First-principles data

Si–O bond rupture on acid hydrolysis of Si(OH)2F-OH with H3O⁺ in aqueous medium (extra explicit waters: 3, etchant: 1 M, mechanism: associative) was studied in ωB97M-V/C-PCM//B3LYP-D4 (remark: this method missed its lab check; probably too high, as the hydronium must stay beside the bond), where its Gibbs energy of activation at 25 °C taken as the largest increase from the reactants or any preceding minimum equals 75.2 kJ/mol and its log₁₀(k_TST/s⁻¹) per bond (25 °C, [etchant] = 1 M) equals -0.4.